formula & system & theory & remark & result \\
\hline
H/Si(100)-(2×1) at 1 ML coverage (one H on each dimerized Si) & band of the antisymmetric Si-C stretch of CH3 bonded to Si (mixed with the rock of CH3 bonded to Si; one mode per cell) at the reacting site after the step Si-H* + SiMe3Cl → Si-SiMe3* + HCl, 1.2 nm² per periodic cell & rev-vdW-DF2 & the product may have lower forms & mean internuclear distance r of the bonds taking part in the stretch 1.886 Å \\
amorphous SiO$_2$ surface carrying 4.1 × 10¹⁴ OH/cm² & band of the O-H stretch of weakly hydrogen-bonded OH bonded to Si (one mode per cell) at the reacting site before the step O-H* + O-Ru(EtCp)* → (O)2Ru* + EtCpH (earlier: Ru(EtCp)(dmpd) binds at O-H and loses dmpd as Hdmpd; dmpd = 2,4-dimethylpentadienyl), 1.5 nm² per periodic cell & r²SCAN+rVV10 & one small patch, and a learned potential made the glass & mean internuclear distance r of the bonds taking part in the stretch 0.966 Å; longitudinal Cartesian force constant between the bonded atoms 47.5 eV/Å²; H···O hydrogen bond distance 2.28 Å \\